{"compound": "BaSrTi2O6", "space_group": "P4/mmm", "system": "P4/mmm order with 33% unlike pairs", "method": "PET-OMat-S (machine-learned potential)", "remark": "doubtful: the cells may differ in a second way, such as a distortion that only some of them made, so their differences needn't come from the stated change", "atomic volume [Å3/atom]": 12.7}
{"compound": "ordered W0.5Mo0.5S0.25Se1.75", "space_group": "Cm, #8", "method": "GFN1-xTB (tight binding)", "atomic volume [Å3/atom]": 19.1}
{"compound": "chalcopyrite lithium indium telluride", "method": "PET-OMat-S (machine-learned potential)", "atomic volume [Å3/atom]": 34.1}
{"compound": "strontium titanium niobium oxide Sr2TiNbO6", "space_group": "P4/mmm, #123", "method": "PBE", "atomic volume [Å3/atom]": 12.9}
{"compound": "SnGe2SiO8", "space_group": "P-1", "system": "+1% biaxial strain in the (001) plane", "method": "rigid-ion Morse (force field)", "atomic volume [Å3/atom]": 9.8}
{"compound": "Ni2AsBr", "space_group": "P-4m2", "system": "+1.2% uniaxial strain along [100]", "method": "PBEsol", "atomic volume [Å3/atom]": 17.9}
{"compound": "ordered Sc0.5Al0.5N", "space_group": "C2/m, #12", "system": "-1% strain applied along the [001] axis", "method": "PBE", "atomic volume [Å3/atom]": 10.0}
{"compound": "ruthenium lead selenide Ru3Pb2Se2", "space_group": "R-3m, #166", "method": "r2SCAN", "atomic volume [Å3/atom]": 19.8}